formula; space group; theory; calculated E_g [eV]
VIOF6; P-1; HSE06; 3.29
Sr₄Fe₃ZrO₁₂; P4/mbm, tetragonal; r²SCAN+U; 0.00